Computed values

PBEsol ΔSCF on r2SCAN+rVV10 geometries gives a surface Ti atom (bonded to 8 Si, and to N of the adsorbate; level with the adsorbate-free surface's top heavy atom) beside intact adsorbed NH3 on clean C54 TiSi2(001) surface (coverage 0.64 per nm²) (remark: its lab check passed, but had no case like this; the thin slab distorts; the surface is metastable, as it has a lower form) a ΔEB(Ti 2p3/2) relative to the substrate line of 0.60 eV.

RPBE ΔSCF on r2SCAN+rVV10 geometries gives a surface Ti atom (bonded to 5 N, and to 2 C of the adsorbate; 0.1 Å below the adsorbate-free surface's top heavy atom; one of 2 alike) beside intact adsorbed pyridine on pristine TiN(100) (coverage 0.86 per nm²) (remark: its lab check passed, but had no case like this) a ΔEB(Ti 2p3/2) relative to the substrate line of 0.09 eV.